With r2SCAN meta-GGA, we obtain for a chemically disordered alloy of (AlxCo1−x)2O3 (x = 0.75) (space group R-3c, rhombohedral) a mixing enthalpy of 17.6 meV/atom, a symmetric Margules parameter W of 0.235 eV per shared site, a D_calc of 4.61 g/cm³ and an excess volume relative to Vegard's law of 0.3 %.
Calculations on a chemically disordered alloy of Ni1−xIrx (x = 0.508) (space group Fm-3m, cubic) with r2SCAN meta-GGA yield a mixing enthalpy of 34.8 meV/atom, a symmetric Margules parameter W of 0.139 eV per shared site, a net spin moment ms of 0.47 Bohr magnetons per atom, a D_calc of 16.63 g/cm³ and an excess volume relative to Vegard's law of 2.7 %.
Calculations on a chemically disordered alloy of CoxMg1−xCrO4 (x = 0.25) (space group Cmcm, orthorhombic) with r²SCAN+U yield a mixing enthalpy of 0.1 meV/atom, a symmetric Margules parameter W of 0.003 eV per shared site, a net spin moment ms of 0.00 Bohr magnetons per atom, a D_calc of 3.43 g/cm³ and an excess volume relative to Vegard's law of -0.1 %.
Calculations on a random alloy of GaP0.491As0.509 (space group F-43m) with r2SCAN meta-GGA yield a mixing enthalpy of 6.1 meV/atom, a symmetric Margules parameter W of 0.049 eV per shared site, a D_calc of 4.76 g/cm³ and an excess volume relative to Vegard's law of -0.1 %.
Calculations on a chemically disordered alloy of CuGa(Te1−xSex)2 (x = 0.25) (space group I-42d, tetragonal) with r²SCAN+rVV10 yield a mixing enthalpy of 13.9 meV/atom, a symmetric Margules parameter W of 0.149 eV per shared site, a D_calc of 5.93 g/cm³ and an excess volume relative to Vegard's law of 0.1 %.
With r²SCAN+U, we obtain for a random alloy of BaCo0.5Mg0.5F4 (space group P1) a mixing enthalpy of 0.6 meV/atom, a symmetric Margules parameter W of 0.014 eV per shared site, a net spin moment ms of 0.00 Bohr magnetons per atom, a D_calc of 4.79 g/cm³ and an excess volume relative to Vegard's law of 0.1 %.
With r²SCAN+U, we obtain for a random alloy of GdV0.375Ti0.625O3 (space group Pnma) a mixing enthalpy of -7.8 meV/atom, a symmetric Margules parameter W of -0.167 eV per shared site, a net spin moment ms of 1.13 Bohr magnetons per atom, a D_calc of 7.18 g/cm³ and an excess volume relative to Vegard's law of 0.2 %.
Calculations on a chemically disordered alloy of Ta2V0.667Mg0.333O6 (space group P4_2/mnm, tetragonal) with r²SCAN+U yield a mixing enthalpy of 0.1 meV/atom, a symmetric Margules parameter W of 0.005 eV per shared site, a net spin moment ms of 0.00 Bohr magnetons per atom, a D_calc of 8.00 g/cm³ and an excess volume relative to Vegard's law of 0.0 %.
With r2SCAN meta-GGA, we obtain for a random alloy of Cu2Cd0.125Zn0.875GeS4 (space group Pmn21) a mixing enthalpy of 1.6 meV/atom, a symmetric Margules parameter W of 0.118 eV per shared site, a D_calc of 4.43 g/cm³ and an excess volume relative to Vegard's law of 0.0 %.
With r2SCAN meta-GGA, we obtain for a chemically disordered alloy of ZrxTi1−xO2 (x = 0.875) (space group P2_1/c, monoclinic) a mixing enthalpy of 12.9 meV/atom, a symmetric Margules parameter W of 0.354 eV per shared site, a D_calc of 5.63 g/cm³ and an excess volume relative to Vegard's law of 0.5 %.
Calculations on a chemically disordered alloy of (VxIn1−x)2O3 (x = 0.375) (space group C2/c, monoclinic) with r²SCAN+U yield a mixing enthalpy of 43.9 meV/atom, a symmetric Margules parameter W of 0.469 eV per shared site, a D_calc of 6.47 g/cm³ and an excess volume relative to Vegard's law of 0.5 %.
Calculations on a chemically disordered alloy of PtxPd1−xTe2 (x = 0.75) (space group P-3m1, trigonal) with r²SCAN+rVV10 yield a mixing enthalpy of 1.0 meV/atom, a symmetric Margules parameter W of 0.017 eV per shared site, a D_calc of 9.52 g/cm³ and an excess volume relative to Vegard's law of 0.1 %.
With r2SCAN meta-GGA, we obtain for a random alloy of YGe0.233Ga0.767 (space group Cmcm) a mixing enthalpy of -19.8 meV/atom, a symmetric Margules parameter W of -0.221 eV per shared site, a net spin moment ms of 0.16 Bohr magnetons per atom, a D_calc of 5.61 g/cm³ and an excess volume relative to Vegard's law of -0.2 %.
Calculations on a chemically disordered alloy of GaSb1−xAsx (x = 0.622) (space group F-43m, cubic) with r²SCAN+rVV10 yield a mixing enthalpy of 24.6 meV/atom, a symmetric Margules parameter W of 0.209 eV per shared site, a D_calc of 5.47 g/cm³ and an excess volume relative to Vegard's law of 0.0 %.
Calculations on a random alloy of CaNiCoGe2 (space group I4/mmm) with r2SCAN meta-GGA yield a mixing enthalpy of 5.2 meV/atom, a symmetric Margules parameter W of 0.052 eV per shared site, a D_calc of 6.18 g/cm³ and an excess volume relative to Vegard's law of 0.6 %.
With r²SCAN+rVV10, we obtain for a random alloy of MgTe0.756Se0.244 (space group F-43m) a mixing enthalpy of 10.8 meV/atom, a symmetric Margules parameter W of 0.117 eV per shared site, a D_calc of 3.70 g/cm³ and an excess volume relative to Vegard's law of -0.2 %.